Q: What does PET-OMat-S (machine-learned potential) give for HfMoCN in P3m1?
A: The shear modulus (Hill average) is 139.2 GPa, the Young's modulus (Hill average) is 356.2 GPa, the elastic constant C11 is 449.4 GPa, the elastic constant C12 is 148.0 GPa, the elastic constant C13 is 163.4 GPa and the elastic constant C33 is 605.1 GPa.

Q: What does DFT (PBEsol) give for La2Ni4AlSi3 in P-4m2?
A: The volume is 16.0 Å³ per atom.

Task: estimate the DFT (PBEsol) result for Ta5Cr3 in P4/mmm.
Answer: density of states within about 0.2 eV of the Fermi level 1.089 states/eV per atom

Q: What does PET-MAD-S 1.6 (machine-learned potential) give for Hf4TaN4 in I4/m?
A: The bulk modulus is 227 GPa.